LC-ωPBE-D3(BJ)/SMD//B3LYP-D4 predicts that Ge–Ge bond scission by OH⁻ in water for the germanium model cluster Ge(GeH3)(OH)F–GeH3 (associative pathway, 3 additional explicit waters, etchant concentration 1 mol/L) (remark: this method missed its lab check) has a Gibbs energy of the product complex relative to the separated reactants (25 °C) of -20.5 kJ/mol.